B1 Ni3 (031) surface (space group Pnma), spin polarisation off
functional: r2SCAN+rVV10
electron work function: 5.2 eV

B2 Ho1 Ni2 (021) surface (space group C2/c), spin polarisation off
functional: r2SCAN meta-GGA
electron work function: 4.1 eV

Pd1 Ra1 Si1 (100) surface (space group P21/c)
functional: r2SCAN meta-GGA
electron work function: 1.8 eV

Ge1 Nd1 Ru1 (001) surface (space group P4/nmm)
functional: r2SCAN meta-GGA
electron work function: 2.4 eV